First-principles data

- trigonal SnHg$_{2}$BaO$_{5}$ (P3m1, trigonal): r2SCAN+D3(BJ) ρ 9.430 g cm⁻³, avg. NN distance r$_{NN}$ 2.355 Å, a-axis lattice constant 3.524 Å, lattice parameter c 12.07 Å, ⟨d⟩ from the Ba site to its 6 NNs 2.657 Å
- orthorhombic Al$_{4}$MoTi (F222, orthorhombic): PBE ρ 4.352 g cm⁻³, avg. NN distance r$_{NN}$ 2.693 Å, a-axis lattice constant 5.029 Å, unit-cell edge length b 8.366 Å, lattice parameter c 9.131 Å, ⟨d⟩ from the Mo site to its 10 NNs 2.784 Å
- hexagonal PbAlCr$_{4}$C$_{2}$ (P-6m2, hexagonal): PBEsol ρ 8.028 g cm⁻³, avg. NN distance r$_{NN}$ 2.171 Å, a-axis lattice constant 2.965 Å, lattice parameter c 12.66 Å, ⟨d⟩ from the Pb site to its 12 NNs 2.926 Å
- HfZrC2 (Imma): PBEsol ρ 9.759 g cm⁻³, avg. NN distance r$_{NN}$ 2.317 Å, a-axis lattice constant 6.564 Å, unit-cell edge length b 9.282 Å, lattice parameter c 6.563 Å
- SnSb (P63/mmc): PBE ρ 6.642 g cm⁻³, avg. NN distance r$_{NN}$ 3.113 Å, a-axis lattice constant 4.295 Å, lattice parameter c 7.527 Å, min. NN distance for Sn 3.113 Å; vs measured: SnSb (B1, Fm-3m): density 6.94 g/cm³
- trigonal Cd$_{6}$SSe$_{2}$Te$_{3}$ (P3m1, trigonal): r2SCAN ρ 5.505 g cm⁻³, avg. NN distance r$_{NN}$ 2.690 Å, a-axis lattice constant 4.458 Å, ⟨d⟩ from the Cd site to its 4 NNs 2.735 Å
- trigonal ZrTi$_{2}$S$_{5}$Se (P3m1, trigonal): PBE+D3(BJ) ρ 3.998 g cm⁻³, avg. NN distance r$_{NN}$ 2.475 Å, a-axis lattice constant 3.478 Å, lattice parameter c 16.90 Å, ⟨d⟩ from the Ti site to its 6 NNs 2.463 Å
- cubic PbLi (Fd-3m, cubic): PBE ρ 6.904 g cm⁻³, avg. NN distance r$_{NN}$ 3.222 Å, a-axis lattice constant 7.441 Å, ⟨d⟩ from the Pb site to its 8 NNs 3.222 Å
- hexagonal cobalt monogermanide (CoGe) (P6$_{3}$/mmc, hexagonal): PBEsol ρ 6.850 g cm⁻³, avg. NN distance r$_{NN}$ 2.296 Å, a-axis lattice constant 4.005 Å, lattice parameter c 4.592 Å, min. NN distance for Co 2.296 Å; vs measured: CoGe (Ni3Sn4 type, C2/m): density 8.24 g/cm³ (pycnometric)
- trigonal PbTaCSn (P3m1, trigonal): PBE ρ 9.753 g cm⁻³, avg. NN distance r$_{NN}$ 2.339 Å, a-axis lattice constant 3.388 Å, average first-shell bond length around the Ta site 1.962 Å
- IrInP (F-43m): r2SCAN ρ 10.05 g cm⁻³, avg. NN distance r$_{NN}$ 2.628 Å, a-axis lattice constant 6.068 Å, ⟨d⟩ from the P site to its 4 NNs 2.628 Å
- trigonal InBAs$_{2}$ (P3m1, trigonal): PBE ρ 5.421 g cm⁻³, avg. NN distance r$_{NN}$ 2.294 Å, a-axis lattice constant 3.836 Å, lattice parameter c 13.24 Å, ⟨d⟩ from the In site to its 4 NNs 2.572 Å